Simulation summary

Within r2SCAN+rVV10, MgAg2GeSe4 (space group #40) (remark: doubtful: it includes the strain energy of another functional's geometry) is found to have an energy relative to the I-4 order of 11.60 meV/atom.